When hexagonal Zn3Lu2P4 (P6_3/mmc) is calculated with r2SCAN, the crystal density is 6.40 g/cm³, the E_compound − E_competing phases is 2 meV atom⁻¹ and the crystal binding energy relative to isolated atoms is 3.91 eV per atom. We ran DD-r2SCANH with spin-orbit coupling on SrCa(TeO3)2 (P1) and found that its DD-r²SCANH Eg(min. direct) − Eg(fundamental) is 0.08 eV. We ran r2SCAN on Na2TlIrF6 (R3) and found that its enthalpy of formation is -2.23 eV per atom. We ran HSE06 on rhombohedral SrSiF6 (R-3m) and found that its calculated band-gap energy is 10.20 eV. We ran r2SCAN on orthorhombic NbTiS4 (Pmma) and found that its enthalpy of formation is -1.25 eV per atom. When trigonal Cd3SCl4 (P3m1) is calculated with PBE+D3, the crystal density is 4.45 g/cm³. When tetragonal SnPb2Na (P4/mmm) is calculated with PBE, the enthalpy of formation is -0.11 eV per atom. When AlB2-type YB2 is calculated with phonons alone in PBEsol, at 300 K, the 300 K mean free path of conduction electrons is 10.1 nm. When tetragonal BiAuBaLiAs (P4/nmm) is calculated with r2SCAN, the V/N is 25.6 Å³ per atom. We ran r2SCAN on rhombohedral Sn3SrS4 (R3m) and found that its net magnetic moment μ is 0.00 μ_B/atom. We ran r2SCAN on hexagonal GaAsO3 (P6_3mc) and found that its net magnetic moment μ is 0.00 μ_B/atom. We ran r2SCAN+rVV10 on tetragonal HgCaCl4 (P4/nbm) and found that its V/N is 24.9 Å³ per atom. When monoclinic SrBaNI (P2/m) is calculated with r2SCAN+rVV10, the crystal density is 5.21 g/cm³, the E_compound − E_competing phases is 28 meV atom⁻¹ and the crystal binding energy relative to isolated atoms is 3.91 eV per atom. We ran r2SCAN+rVV10, harmonic on tetragonal UK2O4 (I4/mmm) (element: K) and found that its min ω_opt(Γ) (r2SCAN, < 0 if imaginary) is 104 cm-1, its highest optical phonon frequency at the Gamma point calculated with r2SCAN without LO/TO splitting is 691 cm-1, its minimum r2SCAN phonon frequency at cell-doubling zone-boundary points (negative if imaginary) is -21 cm-1, its frequency of the most unstable phonon mode from r2SCAN (negative, or 0 if all modes are stable) is -21 cm-1 and its r²SCAN maximum phonon frequency ω_max is 809 cm-1. When NiPdSb2 (P-3m1) is calculated with r2SCAN+rVV10, the crystal density is 9.12 g/cm³, the E_compound − E_competing phases is 0 meV atom⁻¹, the crystal binding energy relative to isolated atoms is 4.09 eV per atom and the total density of states (TDOS) at EF is 0.39 per eV per atom. When scheelite-type Mo2LaNaO8 (I-4) is calculated with r2SCAN, the net magnetic moment μ is 0.00 μ_B/atom. We ran the Bethe-Salpeter equation (on r2SCAN's bands) on monoclinic ScNaO2 (C2/c) (gap: G0W0) and found that its lowest singlet exciton binding energy from the Bethe–Salpeter equation is 0.786 eV, its energy spacing from the lowest singlet exciton (S1) to the first nondark one is 168 meV and its E(S1) − E(T1) is 29.5 meV. We ran the Bethe-Salpeter equation (on r2SCAN's bands) on orthorhombic AgRbO2 (Cmcm) and found that its lowest singlet exciton binding energy from the Bethe–Salpeter equation is 1.901 eV, its energy spacing from the lowest singlet exciton (S1) to the first nondark one is 710 meV and its E(S1) − E(T1) is 431.8 meV. When Cs2LiTlF6 (P-3m1) is calculated with r2SCAN, the lowest optic-mode frequency ω_opt,min is 46 cm-1, the ω_min of the polar optical modes is 51 cm-1 and the width of the negative-permittivity region between 30 and 330 cm⁻¹ is 0 cm-1. We ran r2SCAN on monoclinic MoO2F2 (Cc) and found that its high-frequency dielectric constant ε∞ is 3.02, its frequency of the lowest-lying optic mode at the zone centre is 48 cm-1, its highest zone-centre vibrational frequency including the LO shift is 1034 cm-1 and its average polar-mode frequency ⟨ω⟩ is 93 cm-1. When tetragonal Pd2ThSi2 (I4/mmm) is calculated with r2SCAN, the crystal density is 9.32 g/cm³, the E_compound − E_competing phases is -78 meV atom⁻¹, the crystal binding energy relative to isolated atoms is 5.66 eV per atom and the total density of states (TDOS) at EF is 0.42 per eV per atom. We ran r2SCAN with the coupling to phonons on 1H-CaAlSi (P-6m2) and found that its electronic heat capacity coefficient γel (r2SCAN functional) is 4.19 mJ/(mol K²). We ran r2SCAN+rVV10 on rhombohedral ZnBa2TeO6 (R-3m) and found that its conduction-band effective mass is 0.40 mₑ. We ran r2SCAN on rhombohedral BiSc2As (R-3m) and found that its electron-phonon resistivity at 300 K is 21.9 micro-ohm cm. We ran PBEsol on rock-salt YSe (Fm-3m) and found that its square-wire resistivity ρ (w = 8 nm, T = 300 K) is 36.8 micro-ohm cm. When cubic Ru2MgSc (Fm-3m) is calculated with r2SCAN, the net magnetic moment μ is 0.00 μ_B/atom. When AuSbTe (P3m1) is calculated with isotropic Eliashberg theory in PBEsol, the isotropic Eliashberg Tc is 1.8 K. We ran time-dependent LDA on tetragonal ZnRaCl4 (I4_1/a) and found that its position of the main maximum of −Im(1/ε) in TD-DFT is 22.3 eV. We ran r2SCAN on tetragonal LaSrH4 (P4/mmm) and found that its electrical resistivity due to phonon scattering at 300 K in the direction of highest conductivity, calculated with r²SCAN is 32.64 micro-ohm cm. When tetragonal GaTaIr2 (I4/mmm) is calculated with r2SCAN, the crystal density is 17.60 g/cm³, the crystal binding energy relative to isolated atoms is 6.92 eV per atom and the total density of states (TDOS) at EF is 0.152 per eV per atom. When tetragonal CoLaSiH (P4/nmm) is calculated with r2SCAN, the electrical resistivity due to phonon scattering at 300 K in the direction of highest conductivity, calculated with r²SCAN is 34.31 micro-ohm cm, the resistivity anisotropy ρ_max/ρ_min (r2SCAN) is 1.4, the phonon-limited resistivity at 77 K from the Ziman formula (r2SCAN) is 5.35 micro-ohm cm, the temperature coefficient of the phonon-limited resistivity at 300 K is 0.40 % per K, the Drude relaxation time at 300 K (r2SCAN) is 11.7 fs and the Drude plasma frequency calculated with r2SCAN is 3.32 eV. We ran PBEsol, fully quasi-harmonic on B2 TlMg and found that its fully quasi-harmonic average linear thermal expansivity at 300 K using the PBEsol functional is 37.2 10⁻⁶/K.